Relaxed structures from a DFT study of these cases:
- a 2-atom Sn cluster on bare C54-TiSi2(001)
- a single Sn adatom on bare C54-TiSi2(001)
- a 3-atom Sn cluster on bare C54-TiSi2(001)
- a 4-atom Sn cluster on bare C54-TiSi2(001)
- a 5-atom Sn cluster on bare C54-TiSi2(001)
- a 6-atom Sn cluster on bare C54-TiSi2(001)

They can include metastable forms and reference structures, such as a clean host or a free molecule. Learned potentials proposed many of the starting structures, and made any amorphous part.

A slab (Si64Sn5Ti32), relaxed in RPBE with the first 48 atoms held:
101
Lattice="12.5473 0 0 -1.763 12.492 0 0 0 25" pbc="T T F"
Si 4.962 0.254 2
Ti 2.242 0.781 2
Si 12.07 1.307 2
Si 9.447 1.816 2
Ti 6.727 2.342 2
Si 4.008 2.869 2
Si 1.384 3.377 2
Ti 11.212 3.904 2
Si 8.493 4.43 2
Si 5.869 4.938 2
Ti 3.15 5.465 2
Si 0.43 5.992 2
Si 10.354 6.5 2
Ti 7.634 7.027 2
Si 4.915 7.553 2
Si 2.292 8.062 2
Ti -0.428 8.588 2
Si 9.4 9.115 2
Si 6.776 9.623 2
Ti 4.057 10.15 2
Si 1.338 10.676 2
Si -1.286 11.184 2
Ti 8.542 11.711 2
Si 5.822 12.238 2
Ti 0 0 4.127
Si 9.828 0.527 4.127
Si 7.204 1.035 4.127
Ti 4.485 1.562 4.127
Si 1.765 2.088 4.127
Si 11.689 2.596 4.127
Ti 8.97 3.123 4.127
Si 6.25 3.65 4.127
Si 3.627 4.158 4.127
Ti 0.907 4.684 4.127
Si 10.735 5.211 4.127
Si 8.111 5.719 4.127
Ti 5.392 6.246 4.127
Si 2.673 6.773 4.127
Si 0.049 7.281 4.127
Ti 9.877 7.807 4.127
Si 7.158 8.334 4.127
Si 4.534 8.842 4.127
Ti 1.814 9.369 4.127
Si -0.905 9.896 4.127
Si 9.019 10.404 4.127
Ti 6.299 10.93 4.127
Si 3.58 11.457 4.127
Si 0.956 11.965 4.127
Ti 6.276 0.017 6.303
Si 3.561 0.536 6.301
Si 0.921 1.047 6.306
Ti 10.762 1.552 6.324
Si 8.058 2.07 6.289
Si 5.414 2.584 6.297
Ti 2.692 3.124 6.304
Si 9.898 4.159 6.279
Ti 7.163 4.684 6.324
Si 4.443 5.251 6.326
Si 1.851 5.697 6.347
Ti -0.87 6.234 6.323
Si 8.923 6.789 6.292
Si 6.301 7.321 6.306
Ti 3.618 7.811 6.33
Si 0.869 8.337 6.327
Si 10.811 8.793 6.346
Ti 8.089 9.358 6.294
Si 2.77 10.392 6.331
Ti 0.019 10.938 6.307
Si 9.876 11.434 6.295
Si 7.244 11.941 6.327
Si -0.028 3.678 6.366
Si 5.363 9.92 6.36
Si 11.299 0.11 8.448
Si 5.813 1.392 8.437
Si 3.216 1.795 8.432
Si 10.239 3.002 8.408
Si 7.697 3.223 8.41
Ti 9.248 5.426 8.442
Si 6.594 6.147 8.413
Si 8.548 7.982 8.429
Si 7.78 10.642 8.449
Si -0.458 12.345 8.425
Ti 8.611 0.791 8.481
Ti 0.45 2.349 8.515
Ti 5.039 3.938 8.455
Si 2.407 4.396 8.535
Ti 1.233 6.969 8.499
Ti 5.824 8.647 8.546
Si 3.013 8.974 8.518
Si 0.604 9.691 8.468
Ti 10.433 10.128 8.486
Si 4.981 11.372 8.522
Ti 2.272 11.749 8.465
Si -0.625 4.921 8.552
Si 4.027 6.475 8.58
Si 11.034 7.398 8.554
Sn 0.892 4.594 10.715
Sn -0.379 8.563 10.678
Sn 3.701 10.301 10.735
Sn 6.608 11.158 10.757
Sn 2.751 7.278 11.041

A slab (Si64Sn5Ti32), relaxed in PBEsol with the first 48 atoms held:
101
Lattice="12.5473 0 0 -1.763 12.492 0 0 0 25" pbc="T T F"
Si 4.962 0.254 2
Ti 2.242 0.781 2
Si 12.07 1.307 2
Si 9.447 1.816 2
Ti 6.727 2.342 2
Si 4.008 2.869 2
Si 1.384 3.377 2
Ti 11.212 3.904 2
Si 8.493 4.43 2
Si 5.869 4.938 2
Ti 3.15 5.465 2
Si 0.43 5.992 2
Si 10.354 6.5 2
Ti 7.634 7.027 2
Si 4.915 7.553 2
Si 2.292 8.062 2
Ti -0.428 8.588 2
Si 9.4 9.115 2
Si 6.776 9.623 2
Ti 4.057 10.15 2
Si 1.338 10.676 2
Si -1.286 11.184 2
Ti 8.542 11.711 2
Si 5.822 12.238 2
Ti 0 0 4.127
Si 9.828 0.527 4.127
Si 7.204 1.035 4.127
Ti 4.485 1.562 4.127
Si 1.765 2.088 4.127
Si 11.689 2.596 4.127
Ti 8.97 3.123 4.127
Si 6.25 3.65 4.127
Si 3.627 4.158 4.127
Ti 0.907 4.684 4.127
Si 10.735 5.211 4.127
Si 8.111 5.719 4.127
Ti 5.392 6.246 4.127
Si 2.673 6.773 4.127
Si 0.049 7.281 4.127
Ti 9.877 7.807 4.127
Si 7.158 8.334 4.127
Si 4.534 8.842 4.127
Ti 1.814 9.369 4.127
Si -0.905 9.896 4.127
Si 9.019 10.404 4.127
Ti 6.299 10.93 4.127
Si 3.58 11.457 4.127
Si 0.956 11.965 4.127
Si 8.072 2.06 6.247
Si 9.884 4.161 6.237
Si 8.935 6.784 6.246
Ti 6.273 0.021 6.263
Si 3.572 0.527 6.256
Si 0.907 1.058 6.264
Ti 10.761 1.553 6.297
Si 5.401 2.589 6.253
Ti 2.695 3.122 6.272
Si -0.015 3.677 6.319
Ti 7.164 4.682 6.295
Si 4.456 5.252 6.281
Si 1.838 5.702 6.298
Ti -0.873 6.234 6.275
Si 6.294 7.326 6.263
Ti 3.624 7.807 6.277
Si 0.878 8.337 6.277
Si 10.8 8.8 6.302
Ti 8.091 9.353 6.261
Si 5.375 9.915 6.314
Si 2.761 10.39 6.283
Ti 0.015 10.946 6.267
Si 9.89 11.431 6.254
Si 7.232 11.938 6.286
Si 10.234 3.008 8.337
Si 7.695 3.21 8.335
Si 6.591 6.146 8.339
Si -0.452 12.36 8.348
Si 11.301 0.106 8.372
Ti 8.596 0.779 8.397
Si 5.802 1.399 8.36
Si 3.219 1.766 8.352
Ti 0.467 2.365 8.433
Ti 5.029 3.939 8.362
Si 2.406 4.43 8.431
Ti 9.254 5.425 8.353
Ti 1.216 6.975 8.4
Si 11.025 7.412 8.446
Si 8.535 7.96 8.356
Si 3.003 8.953 8.412
Si 0.608 9.702 8.375
Ti 10.443 10.137 8.405
Si 7.793 10.641 8.373
Si 4.973 11.35 8.409
Ti 2.279 11.736 8.377
Si -0.628 4.923 8.451
Si 4.029 6.475 8.493
Ti 5.819 8.642 8.457
Sn -0.365 8.555 10.515
Sn 0.9 4.66 10.557
Sn 3.71 10.271 10.566
Sn 6.557 11.153 10.599
Sn 2.703 7.318 10.867

A slab (Si64Sn5Ti32), relaxed in RPBE with the first 48 atoms held:
101
Lattice="12.5473 0 0 -1.763 12.492 0 0 0 25" pbc="T T F"
Si 4.962 0.254 2
Ti 2.242 0.781 2
Si 12.07 1.307 2
Si 9.447 1.816 2
Ti 6.727 2.342 2
Si 4.008 2.869 2
Si 1.384 3.377 2
Ti 11.212 3.904 2
Si 8.493 4.43 2
Si 5.869 4.938 2
Ti 3.15 5.465 2
Si 0.43 5.992 2
Si 10.354 6.5 2
Ti 7.634 7.027 2
Si 4.915 7.553 2
Si 2.292 8.062 2
Ti -0.428 8.588 2
Si 9.4 9.115 2
Si 6.776 9.623 2
Ti 4.057 10.15 2
Si 1.338 10.676 2
Si -1.286 11.184 2
Ti 8.542 11.711 2
Si 5.822 12.238 2
Ti 0 0 4.127
Si 9.828 0.527 4.127
Si 7.204 1.035 4.127
Ti 4.485 1.562 4.127
Si 1.765 2.088 4.127
Si 11.689 2.596 4.127
Ti 8.97 3.123 4.127
Si 6.25 3.65 4.127
Si 3.627 4.158 4.127
Ti 0.907 4.684 4.127
Si 10.735 5.211 4.127
Si 8.111 5.719 4.127
Ti 5.392 6.246 4.127
Si 2.673 6.773 4.127
Si 0.049 7.281 4.127
Ti 9.877 7.807 4.127
Si 7.158 8.334 4.127
Si 4.534 8.842 4.127
Ti 1.814 9.369 4.127
Si -0.905 9.896 4.127
Si 9.019 10.404 4.127
Ti 6.299 10.93 4.127
Si 3.58 11.457 4.127
Si 0.956 11.965 4.127
Ti 6.256 0.012 6.251
Si 3.533 0.567 6.31
Si 0.915 1.062 6.297
Ti 10.753 1.565 6.305
Si 8.039 2.078 6.301
Si 5.439 2.573 6.333
Ti 2.691 3.115 6.261
Si -0.042 3.678 6.315
Ti 7.174 4.672 6.336
Si 4.463 5.189 6.305
Si 1.859 5.682 6.339
Ti -0.881 6.238 6.291
Si 6.33 7.283 6.316
Ti 3.592 7.815 6.349
Si 0.887 8.326 6.31
Ti 8.091 9.364 6.342
Si 5.334 9.942 6.33
Si 2.728 10.418 6.313
Ti 0.024 10.941 6.319
Si 9.858 11.453 6.317
Si 7.229 11.949 6.303
Si 9.894 4.171 6.356
Si 8.941 6.777 6.372
Si 10.81 8.809 6.374
Si 11.248 0.194 8.448
Si 0.583 9.537 8.434
Si -0.499 12.38 8.425
Ti 8.543 0.76 8.475
Si 5.85 1.224 8.483
Si 3.152 1.877 8.478
Ti 0.421 2.382 8.487
Si 10.253 2.894 8.47
Si 7.719 3.304 8.492
Ti 4.999 3.881 8.527
Si 2.317 4.351 8.472
Si -0.329 4.956 8.457
Si 6.667 6.057 8.526
Si 4.121 6.396 8.484
Ti 1.485 7.018 8.532
Si 11.421 7.488 8.51
Si 8.393 8.052 8.537
Ti 5.732 8.605 8.5
Ti 10.363 10.165 8.522
Si 7.516 10.705 8.451
Si 4.872 11.292 8.476
Ti 2.192 11.747 8.454
Ti 9.4 5.498 8.647
Si 3.129 9.224 8.583
Sn 10.049 8.145 10.695
Sn 6.876 4.553 10.821
Sn 3.554 7.7 10.838
Sn 6.629 7.81 11.043
Sn 8.696 6.179 12.472

A slab (Si64Sn5Ti32), relaxed in PBEsol with the first 48 atoms held:
101
Lattice="12.5473 0 0 -1.763 12.492 0 0 0 25" pbc="T T F"
Si 4.962 0.254 2
Ti 2.242 0.781 2
Si 12.07 1.307 2
Si 9.447 1.816 2
Ti 6.727 2.342 2
Si 4.008 2.869 2
Si 1.384 3.377 2
Ti 11.212 3.904 2
Si 8.493 4.43 2
Si 5.869 4.938 2
Ti 3.15 5.465 2
Si 0.43 5.992 2
Si 10.354 6.5 2
Ti 7.634 7.027 2
Si 4.915 7.553 2
Si 2.292 8.062 2
Ti -0.428 8.588 2
Si 9.4 9.115 2
Si 6.776 9.623 2
Ti 4.057 10.15 2
Si 1.338 10.676 2
Si -1.286 11.184 2
Ti 8.542 11.711 2
Si 5.822 12.238 2
Ti 0 0 4.127
Si 9.828 0.527 4.127
Si 7.204 1.035 4.127
Ti 4.485 1.562 4.127
Si 1.765 2.088 4.127
Si 11.689 2.596 4.127
Ti 8.97 3.123 4.127
Si 6.25 3.65 4.127
Si 3.627 4.158 4.127
Ti 0.907 4.684 4.127
Si 10.735 5.211 4.127
Si 8.111 5.719 4.127
Ti 5.392 6.246 4.127
Si 2.673 6.773 4.127
Si 0.049 7.281 4.127
Ti 9.877 7.807 4.127
Si 7.158 8.334 4.127
Si 4.534 8.842 4.127
Ti 1.814 9.369 4.127
Si -0.905 9.896 4.127
Si 9.019 10.404 4.127
Ti 6.299 10.93 4.127
Si 3.58 11.457 4.127
Si 0.956 11.965 4.127
Ti 6.257 0.014 6.214
Ti 2.686 3.117 6.23
Si 3.545 0.562 6.265
Si 0.902 1.063 6.251
Ti 10.755 1.566 6.286
Si 8.055 2.074 6.253
Si 5.429 2.574 6.286
Si -0.034 3.676 6.269
Si 9.88 4.185 6.31
Ti 7.172 4.67 6.286
Si 4.474 5.181 6.256
Si 1.847 5.688 6.294
Ti -0.878 6.234 6.256
Si 8.957 6.775 6.32
Si 6.307 7.295 6.265
Ti 3.587 7.817 6.301
Si 0.899 8.325 6.269
Si 10.801 8.808 6.324
Ti 8.086 9.371 6.296
Si 5.341 9.945 6.283
Si 2.715 10.424 6.268
Ti 0.025 10.939 6.29
Si 9.875 11.439 6.268
Si 7.219 11.952 6.259
Si -0.488 12.389 8.345
Si 11.252 0.151 8.361
Ti 8.546 0.765 8.38
Si 5.855 1.243 8.396
Si 3.171 1.857 8.389
Ti 0.428 2.376 8.39
Si 10.244 2.935 8.391
Si 7.705 3.284 8.399
Ti 4.997 3.889 8.431
Si 2.317 4.38 8.389
Si -0.314 4.941 8.38
Si 6.661 6.058 8.406
Si 4.106 6.383 8.389
Ti 1.493 7.034 8.445
Si 11.435 7.498 8.417
Si 8.378 8.047 8.417
Ti 5.733 8.603 8.4
Si 0.592 9.537 8.367
Ti 10.358 10.154 8.431
Si 7.501 10.709 8.377
Si 4.88 11.283 8.393
Ti 2.208 11.747 8.368
Si 3.145 9.236 8.484
Ti 9.377 5.504 8.553
Sn 10.008 8.12 10.516
Sn 6.848 4.574 10.636
Sn 3.612 7.705 10.666
Sn 6.641 7.749 10.841
Sn 8.706 6.128 12.191

A slab (Si64Sn6Ti32), relaxed in r2SCAN+rVV10 with the first 48 atoms held:
102
Lattice="12.5473 0 0 -1.763 12.492 0 0 0 25" pbc="T T F"
Si 4.962 0.254 2
Ti 2.242 0.781 2
Si 12.07 1.307 2
Si 9.447 1.816 2
Ti 6.727 2.342 2
Si 4.008 2.869 2
Si 1.384 3.377 2
Ti 11.212 3.904 2
Si 8.493 4.43 2
Si 5.869 4.938 2
Ti 3.15 5.465 2
Si 0.43 5.992 2
Si 10.354 6.5 2
Ti 7.634 7.027 2
Si 4.915 7.553 2
Si 2.292 8.062 2
Ti -0.428 8.588 2
Si 9.4 9.115 2
Si 6.776 9.623 2
Ti 4.057 10.15 2
Si 1.338 10.676 2
Si -1.286 11.184 2
Ti 8.542 11.711 2
Si 5.822 12.238 2
Ti 0 0 4.127
Si 9.828 0.527 4.127
Si 7.204 1.035 4.127
Ti 4.485 1.562 4.127
Si 1.765 2.088 4.127
Si 11.689 2.596 4.127
Ti 8.97 3.123 4.127
Si 6.25 3.65 4.127
Si 3.627 4.158 4.127
Ti 0.907 4.684 4.127
Si 10.735 5.211 4.127
Si 8.111 5.719 4.127
Ti 5.392 6.246 4.127
Si 2.673 6.773 4.127
Si 0.049 7.281 4.127
Ti 9.877 7.807 4.127
Si 7.158 8.334 4.127
Si 4.534 8.842 4.127
Ti 1.814 9.369 4.127
Si -0.905 9.896 4.127
Si 9.019 10.404 4.127
Ti 6.299 10.93 4.127
Si 3.58 11.457 4.127
Si 0.956 11.965 4.127
Si 0.902 1.055 6.25
Si 10.821 8.83 6.227
Si 9.85 11.464 6.225
Ti 6.29 0.002 6.264
Si 3.583 0.513 6.274
Ti 10.751 1.575 6.308
Si 8.054 2.069 6.259
Si 5.398 2.591 6.263
Ti 2.698 3.098 6.274
Si -0.031 3.676 6.292
Si 9.874 4.192 6.25
Ti 7.19 4.673 6.284
Si 4.442 5.228 6.291
Si 1.827 5.702 6.334
Ti 11.655 6.259 6.259
Si 8.94 6.828 6.3
Si 6.332 7.279 6.283
Ti 3.583 7.806 6.284
Si 0.929 8.281 6.288
Ti 8.075 9.386 6.274
Si 5.354 9.923 6.296
Si 2.748 10.366 6.304
Ti 0.036 10.934 6.31
Si 7.233 11.936 6.32
Si 11.283 0.099 8.334
Si 7.664 3.231 8.345
Si 11.169 7.671 8.334
Ti 10.449 10.188 8.322
Si -0.509 12.41 8.34
Ti 8.501 0.763 8.433
Si 5.732 1.35 8.355
Si 3.165 1.697 8.376
Ti 0.382 2.341 8.403
Si 10.203 3.051 8.374
Ti 4.926 3.867 8.395
Si 2.235 4.267 8.429
Si -0.573 4.96 8.378
Ti 9.313 5.486 8.399
Si 6.583 5.931 8.397
Si 4.203 6.633 8.425
Ti 6 8.649 8.42
Si 0.456 9.44 8.357
Si 4.824 11.214 8.428
Ti 2.169 11.642 8.442
Ti 1.396 6.994 8.497
Si 8.723 8.225 8.458
Si 3.358 9.162 8.464
Si 7.824 10.702 8.466
Sn 7.686 6.994 10.517
Sn 0.644 4.473 10.62
Sn 3.509 5.308 10.587
Sn 1.795 9.393 10.587
Sn 6.307 11.012 10.579
Sn 4.664 8.24 10.949

A slab (Si64Sn6Ti32), relaxed in r2SCAN+rVV10 with the first 48 atoms held:
102
Lattice="12.5473 0 0 -1.763 12.492 0 0 0 25" pbc="T T F"
Si 4.962 0.254 2
Ti 2.242 0.781 2
Si 12.07 1.307 2
Si 9.447 1.816 2
Ti 6.727 2.342 2
Si 4.008 2.869 2
Si 1.384 3.377 2
Ti 11.212 3.904 2
Si 8.493 4.43 2
Si 5.869 4.938 2
Ti 3.15 5.465 2
Si 0.43 5.992 2
Si 10.354 6.5 2
Ti 7.634 7.027 2
Si 4.915 7.553 2
Si 2.292 8.062 2
Ti -0.428 8.588 2
Si 9.4 9.115 2
Si 6.776 9.623 2
Ti 4.057 10.15 2
Si 1.338 10.676 2
Si -1.286 11.184 2
Ti 8.542 11.711 2
Si 5.822 12.238 2
Ti 0 0 4.127
Si 9.828 0.527 4.127
Si 7.204 1.035 4.127
Ti 4.485 1.562 4.127
Si 1.765 2.088 4.127
Si 11.689 2.596 4.127
Ti 8.97 3.123 4.127
Si 6.25 3.65 4.127
Si 3.627 4.158 4.127
Ti 0.907 4.684 4.127
Si 10.735 5.211 4.127
Si 8.111 5.719 4.127
Ti 5.392 6.246 4.127
Si 2.673 6.773 4.127
Si 0.049 7.281 4.127
Ti 9.877 7.807 4.127
Si 7.158 8.334 4.127
Si 4.534 8.842 4.127
Ti 1.814 9.369 4.127
Si -0.905 9.896 4.127
Si 9.019 10.404 4.127
Ti 6.299 10.93 4.127
Si 3.58 11.457 4.127
Si 0.956 11.965 4.127
Ti 6.274 0.004 6.236
Si 8.047 2.068 6.249
Ti 2.711 3.122 6.248
Si 4.492 5.166 6.246
Si 3.533 0.553 6.283
Si 0.93 1.057 6.27
Ti 10.759 1.567 6.298
Si 5.427 2.557 6.278
Si -0.028 3.674 6.269
Si 9.89 4.16 6.267
Ti 7.182 4.671 6.292
Si 1.85 5.679 6.264
Ti 11.655 6.252 6.271
Si 8.952 6.78 6.287
Si 6.33 7.27 6.261
Ti 3.594 7.796 6.314
Si 0.888 8.346 6.255
Ti 8.082 9.36 6.33
Si 5.333 9.938 6.289
Si 2.737 10.434 6.261
Ti 0.027 10.953 6.316
Si 9.863 11.407 6.325
Si 7.26 11.952 6.271
Si 10.793 8.852 6.361
Si 11.267 0.262 8.36
Ti 8.503 0.764 8.398
Si 5.814 1.25 8.394
Si 3.161 1.872 8.425
Ti 0.45 2.407 8.412
Si 10.24 2.97 8.373
Si 7.687 3.235 8.354
Ti 4.984 3.846 8.408
Si 2.259 4.415 8.405
Si -0.308 4.961 8.373
Ti 9.405 5.459 8.413
Si 6.651 6.076 8.383
Si 4.125 6.283 8.356
Ti 1.492 7.038 8.351
Si 11.441 7.578 8.427
Ti 5.728 8.57 8.4
Si 3.058 9.262 8.364
Si 0.54 9.529 8.434
Si 7.334 10.621 8.428
Si 4.915 11.275 8.445
Ti 2.254 11.733 8.449
Si -0.257 12.424 8.418
Si 8.333 7.927 8.46
Ti 10.377 10.167 8.616
Sn 9.951 7.359 10.606
Sn 0.173 0.643 10.713
Sn 8.147 12.034 10.663
Sn 7.395 9.101 10.835
Sn 0.383 10.892 10.76
Sn 10.359 10.014 11.911

A slab (Si64Sn6Ti32), relaxed in RPBE with the first 48 atoms held:
102
Lattice="12.5473 0 0 -1.763 12.492 0 0 0 25" pbc="T T F"
Si 4.962 0.254 2
Ti 2.242 0.781 2
Si 12.07 1.307 2
Si 9.447 1.816 2
Ti 6.727 2.342 2
Si 4.008 2.869 2
Si 1.384 3.377 2
Ti 11.212 3.904 2
Si 8.493 4.43 2
Si 5.869 4.938 2
Ti 3.15 5.465 2
Si 0.43 5.992 2
Si 10.354 6.5 2
Ti 7.634 7.027 2
Si 4.915 7.553 2
Si 2.292 8.062 2
Ti -0.428 8.588 2
Si 9.4 9.115 2
Si 6.776 9.623 2
Ti 4.057 10.15 2
Si 1.338 10.676 2
Si -1.286 11.184 2
Ti 8.542 11.711 2
Si 5.822 12.238 2
Ti 0 0 4.127
Si 9.828 0.527 4.127
Si 7.204 1.035 4.127
Ti 4.485 1.562 4.127
Si 1.765 2.088 4.127
Si 11.689 2.596 4.127
Ti 8.97 3.123 4.127
Si 6.25 3.65 4.127
Si 3.627 4.158 4.127
Ti 0.907 4.684 4.127
Si 10.735 5.211 4.127
Si 8.111 5.719 4.127
Ti 5.392 6.246 4.127
Si 2.673 6.773 4.127
Si 0.049 7.281 4.127
Ti 9.877 7.807 4.127
Si 7.158 8.334 4.127
Si 4.534 8.842 4.127
Ti 1.814 9.369 4.127
Si -0.905 9.896 4.127
Si 9.019 10.404 4.127
Ti 6.299 10.93 4.127
Si 3.58 11.457 4.127
Si 0.956 11.965 4.127
Ti 6.288 0.001 6.298
Si 3.572 0.523 6.312
Si 0.911 1.047 6.29
Ti 10.751 1.573 6.317
Si 8.046 2.082 6.304
Si 5.406 2.59 6.301
Ti 2.694 3.105 6.305
Si -0.032 3.664 6.33
Si 9.885 4.18 6.29
Ti 7.192 4.679 6.311
Si 4.441 5.223 6.336
Ti 11.66 6.252 6.291
Si 8.94 6.815 6.337
Si 6.336 7.274 6.326
Ti 3.585 7.805 6.337
Si 0.923 8.291 6.333
Si 10.827 8.827 6.265
Ti 8.079 9.385 6.318
Si 5.355 9.92 6.335
Si 2.752 10.371 6.344
Ti 0.036 10.935 6.328
Si 9.846 11.469 6.263
Si 1.832 5.696 6.379
Si 7.23 11.947 6.357
Si 11.262 0.129 8.4
Si 5.741 1.33 8.423
Si 3.161 1.728 8.447
Si 10.228 3.004 8.438
Si 7.667 3.279 8.423
Si -0.547 4.956 8.446
Si 11.184 7.66 8.404
Si 0.463 9.481 8.428
Ti 10.432 10.186 8.393
Si -0.501 12.373 8.403
Ti 8.503 0.783 8.514
Ti 0.377 2.322 8.485
Ti 4.941 3.858 8.478
Si 2.244 4.237 8.537
Ti 9.338 5.478 8.476
Si 6.609 5.926 8.483
Si 4.192 6.611 8.519
Si 8.712 8.187 8.521
Ti 5.996 8.646 8.5
Si 7.79 10.715 8.531
Si 4.85 11.218 8.508
Ti 2.173 11.662 8.518
Ti 1.391 6.998 8.578
Si 3.331 9.163 8.569
Sn 7.705 6.991 10.67
Sn 1.737 9.424 10.74
Sn 6.324 11.042 10.731
Sn 0.605 4.462 10.767
Sn 3.524 5.281 10.75
Sn 4.646 8.257 11.091

A slab (Si64Sn6Ti32), relaxed in PBEsol with the first 48 atoms held:
102
Lattice="12.5473 0 0 -1.763 12.492 0 0 0 25" pbc="T T F"
Si 4.962 0.254 2
Ti 2.242 0.781 2
Si 12.07 1.307 2
Si 9.447 1.816 2
Ti 6.727 2.342 2
Si 4.008 2.869 2
Si 1.384 3.377 2
Ti 11.212 3.904 2
Si 8.493 4.43 2
Si 5.869 4.938 2
Ti 3.15 5.465 2
Si 0.43 5.992 2
Si 10.354 6.5 2
Ti 7.634 7.027 2
Si 4.915 7.553 2
Si 2.292 8.062 2
Ti -0.428 8.588 2
Si 9.4 9.115 2
Si 6.776 9.623 2
Ti 4.057 10.15 2
Si 1.338 10.676 2
Si -1.286 11.184 2
Ti 8.542 11.711 2
Si 5.822 12.238 2
Ti 0 0 4.127
Si 9.828 0.527 4.127
Si 7.204 1.035 4.127
Ti 4.485 1.562 4.127
Si 1.765 2.088 4.127
Si 11.689 2.596 4.127
Ti 8.97 3.123 4.127
Si 6.25 3.65 4.127
Si 3.627 4.158 4.127
Ti 0.907 4.684 4.127
Si 10.735 5.211 4.127
Si 8.111 5.719 4.127
Ti 5.392 6.246 4.127
Si 2.673 6.773 4.127
Si 0.049 7.281 4.127
Ti 9.877 7.807 4.127
Si 7.158 8.334 4.127
Si 4.534 8.842 4.127
Ti 1.814 9.369 4.127
Si -0.905 9.896 4.127
Si 9.019 10.404 4.127
Ti 6.299 10.93 4.127
Si 3.58 11.457 4.127
Si 0.956 11.965 4.127
Si 10.815 8.833 6.226
Si 9.861 11.466 6.225
Ti 6.287 0.003 6.267
Si 3.587 0.511 6.268
Si 0.899 1.052 6.252
Ti 10.754 1.571 6.296
Si 8.06 2.072 6.264
Si 5.397 2.596 6.256
Ti 2.699 3.098 6.275
Si -0.018 3.666 6.288
Si 9.873 4.181 6.25
Ti 7.194 4.67 6.268
Si 4.452 5.221 6.285
Si 1.815 5.71 6.326
Ti 11.654 6.258 6.264
Si 8.947 6.807 6.293
Si 6.329 7.271 6.279
Ti 3.583 7.806 6.277
Si 0.931 8.291 6.291
Ti 8.085 9.384 6.272
Si 5.373 9.918 6.284
Si 2.733 10.369 6.295
Ti 0.034 10.937 6.292
Si 7.219 11.948 6.311
Si 11.276 0.117 8.335
Si 7.648 3.266 8.35
Si 11.196 7.679 8.343
Ti 10.419 10.182 8.314
Si -0.49 12.376 8.338
Ti 8.494 0.769 8.432
Si 5.751 1.358 8.352
Si 3.165 1.704 8.374
Ti 0.395 2.336 8.403
Si 10.22 3.011 8.368
Ti 4.918 3.868 8.386
Si 2.23 4.293 8.409
Si -0.554 4.958 8.372
Ti 9.328 5.47 8.394
Si 6.602 5.901 8.393
Si 4.204 6.625 8.404
Si 8.706 8.176 8.421
Ti 5.996 8.637 8.4
Si 3.349 9.167 8.445
Si 0.45 9.492 8.356
Si 7.78 10.705 8.434
Si 4.856 11.195 8.408
Ti 2.188 11.649 8.429
Ti 1.403 7.008 8.488
Sn 7.664 7.002 10.513
Sn 0.654 4.469 10.613
Sn 3.512 5.309 10.575
Sn 1.797 9.375 10.58
Sn 6.305 10.972 10.577
Sn 4.653 8.216 10.91

A slab (Si64Sn6Ti32), relaxed in RPBE with the first 48 atoms held:
102
Lattice="12.5473 0 0 -1.763 12.492 0 0 0 25" pbc="T T F"
Si 4.962 0.254 2
Ti 2.242 0.781 2
Si 12.07 1.307 2
Si 9.447 1.816 2
Ti 6.727 2.342 2
Si 4.008 2.869 2
Si 1.384 3.377 2
Ti 11.212 3.904 2
Si 8.493 4.43 2
Si 5.869 4.938 2
Ti 3.15 5.465 2
Si 0.43 5.992 2
Si 10.354 6.5 2
Ti 7.634 7.027 2
Si 4.915 7.553 2
Si 2.292 8.062 2
Ti -0.428 8.588 2
Si 9.4 9.115 2
Si 6.776 9.623 2
Ti 4.057 10.15 2
Si 1.338 10.676 2
Si -1.286 11.184 2
Ti 8.542 11.711 2
Si 5.822 12.238 2
Ti 0 0 4.127
Si 9.828 0.527 4.127
Si 7.204 1.035 4.127
Ti 4.485 1.562 4.127
Si 1.765 2.088 4.127
Si 11.689 2.596 4.127
Ti 8.97 3.123 4.127
Si 6.25 3.65 4.127
Si 3.627 4.158 4.127
Ti 0.907 4.684 4.127
Si 10.735 5.211 4.127
Si 8.111 5.719 4.127
Ti 5.392 6.246 4.127
Si 2.673 6.773 4.127
Si 0.049 7.281 4.127
Ti 9.877 7.807 4.127
Si 7.158 8.334 4.127
Si 4.534 8.842 4.127
Ti 1.814 9.369 4.127
Si -0.905 9.896 4.127
Si 9.019 10.404 4.127
Ti 6.299 10.93 4.127
Si 3.58 11.457 4.127
Si 0.956 11.965 4.127
Ti 6.27 0.007 6.281
Si 3.536 0.546 6.315
Si 0.929 1.048 6.315
Ti 10.761 1.563 6.324
Si 8.035 2.087 6.298
Si 5.42 2.577 6.313
Ti 2.702 3.128 6.292
Si -0.03 3.675 6.305
Si 9.896 4.153 6.309
Ti 7.175 4.678 6.298
Si 4.472 5.187 6.292
Si 1.848 5.696 6.293
Ti 11.651 6.26 6.307
Si 8.949 6.774 6.328
Si 6.335 7.263 6.304
Ti 3.596 7.8 6.322
Si 0.875 8.354 6.293
Si 5.338 9.925 6.319
Si 2.745 10.418 6.305
Ti 0.025 10.949 6.349
Si 7.255 11.959 6.318
Si 10.789 8.866 6.399
Ti 8.081 9.361 6.378
Si 9.854 11.42 6.376
Si 10.24 2.917 8.447
Si 7.657 3.319 8.432
Si -0.344 4.956 8.437
Si 4.119 6.36 8.422
Ti 1.462 7.043 8.433
Si 3.074 9.205 8.435
Si 11.223 0.302 8.464
Ti 8.47 0.785 8.483
Si 5.792 1.292 8.452
Si 3.169 1.833 8.479
Ti 0.462 2.412 8.48
Ti 4.96 3.871 8.49
Si 2.242 4.465 8.454
Ti 9.428 5.445 8.5
Si 6.684 6.026 8.46
Si 11.401 7.591 8.495
Si 8.381 7.93 8.549
Ti 5.757 8.569 8.477
Si 0.52 9.562 8.513
Si 7.396 10.639 8.525
Si 4.936 11.223 8.487
Ti 2.272 11.726 8.516
Si -0.288 12.373 8.503
Ti 10.344 10.168 8.73
Sn 9.999 7.295 10.779
Sn 0.188 0.667 10.862
Sn 0.439 10.877 10.923
Sn 8.101 12.092 10.853
Sn 7.429 9.093 10.987
Sn 10.359 9.999 12.11
